Simulation summary

a film of Ca₃BiN(110) on hexagonal cadmium sulfide (11-20) was studied in r²SCAN+rVV10, where its work per unit area to separate the interface into two free surfaces equals 1.01 J/m², its shortest film–substrate distance equals 2.19 Å and its interface dipole equals -2.37 eV.
Within r²SCAN+rVV10, a film of aluminum(100) on vanadium monoboride (010) is found to have a work per unit area to separate the interface into two free surfaces of 3.70 J/m², a shortest film–substrate distance of 2.35 Å and a contact potential difference Φ(Al) − Φ(VB) of 0.357 eV.